First-principles data

compound & space group & system & theory & Seebeck coefficient α for a doping density of 1e+18/cm³ at 600 K [μV K⁻¹] & Seebeck coefficient α for a doping density of 1e+19/cm³ at 600 K [μV K⁻¹] & Seebeck coefficient α for a doping density of 1e+20/cm³ at 600 K [μV K⁻¹] & Seebeck coefficient α for a doping density of 1e+21/cm³ at 600 K [μV K⁻¹] \\
\hline
monoclinic TaAs2 & C2/m & n-type carriers & HSE06 + SOC & -28 & -35 & -83 & -49 \\